Calculated properties

formula, symmetry, system, functional, PM-phase bandgap E_g with the frontier bands treated in DMFT [eV], long-lived local moment along one axis from paramagnetic DMFT on the frontier bands [Bohr magnetons]
tetragonal LiTiO2, I41/amd, "bands: r2scan, kelvin: 600", "r²SCAN+DMFT on the frontier bands at 600 K, paramagnetic", 0.0, 0.2